We ran DFT (PBEsol) on LiIn5S4Se4 in P-42m (-1% uniaxial deformation along [110]) and found that its electron band mass is 0.14 m0.